Simulation summary

| formula | space group | method | remark | ΔE_mix vs. R3c LiNbO3 and R3c NaNbO3 [meV/atom] |
|---|---|---|---|---|
| LiNaNb2O6 | R3 | r2SCAN | doubtful: it includes the strain energy of another functional's geometry | 15.41 |
| Na3LiNb4O12 | R3 | PBEsol | - | 12.17 |